crystal, symmetry, case, functional, remark, mean bond length between the Pb site and its 3 nearest neighbours [angstrom]
Pb2SiN2Cl2, C2/m, -, PBE, -, 2.452
PbO, Pmn21, on the lattice of SnO, PBE+D3(BJ), doubtful, 2.297
PbSi₅C₂Ge₄, Cm, -, r2SCAN, -, 2.345